Q: What does r²SCAN give for ordered GaP0.25As0.25Sb0.5 (Pm) (ε = +2.4% along [100], all other strain components zero)?
A: The calculated electronic band gap is 0.31 eV.

Task: estimate the HSE06 result for Sn3SeTe2 (P-3m1) (remark: doubtful: the step to a band edge, which was taken from another method's bands, may not hold here).
Answer: calculated electronic band gap 0.00 eV

Q: What does HSE06 give for Ga2NAs (P-4m2)?
A: The calculated electronic band gap is 0.00 eV.

Task: estimate the WC result for AlCoMoTi (Pmmm) ((010)-plane biaxial strain: +1.5%).
Answer: calculated electronic band gap 0.00 eV

Task: estimate the PBEsol result for ordered ZnHf0.5Ti0.5O3 (C2/m).
Answer: calculated electronic band gap 2.23 eV

Q: What does TPSS give for Mg3Zn5O8 (Pm) (+2% uniaxial strain along [001])?
A: The calculated electronic band gap is 1.70 eV.

Task: estimate the PBEsol result for TaNb4P5 (P-6m2) (-1% biaxial strain in the (0001) plane).
Answer: calculated electronic band gap 0.00 eV

Task: estimate the GW (G₀W₀@PBE) result for cubic strontium titanate (at 16 gigapascals).
Answer: calculated electronic band gap 3.45 eV
Measurements on SrTiO3 (cubic perovskite, Pm-3m) at ambient pressure find a band gap of 3.3 eV (indirect, approximate).

Task: estimate the PBE result for CuAu-ordered Al0.5Ga0.5As ((110)-plane biaxial strain: +1.5%).
Answer: calculated electronic band gap 0.66 eV

Task: estimate the PBE result for SnO2 (tin dioxide) (I4/m) (-1.6% [001] uniaxial strain).
Answer: calculated electronic band gap 1.78 eV
As measured, SnO2 (P42/mnm) has a band gap of 3.6 eV (n-type).

Q: What does HSE06@PBE give for Sn3ZrC4 (P-43m) (ε = +1.5% along [001], all other strain components zero)?
A: The calculated electronic band gap is 2.61 eV.

Task: estimate the PBE result for MgSr (Pm-3m) (at 4 gigapascals).
Answer: calculated electronic band gap 0.00 eV

Q: What does HSE06@PBE give for ordered Zn0.875Cd0.125S (P3m1) (keeping the MgZn7S8 lattice)?
A: The calculated electronic band gap is 3.05 eV.

Task: estimate the PBE+D3(BJ) result for Na2GeO2 (P2_12_12_1).
Answer: calculated electronic band gap 2.71 eV

Task: estimate the r²SCAN result for Zr2PbBaO6 (I4mm) ((001)-plane biaxial strain: +1.6%).
Answer: calculated electronic band gap 3.79 eV

Q: What does MS2 give for beta-cristobalite silica (Fd-3m) (at 3 gigapascals)?
A: The calculated electronic band gap is 5.83 eV.
Experimentally, SiO2 (phase not stated) at ambient pressure has a band gap of 9.0 eV (300 K).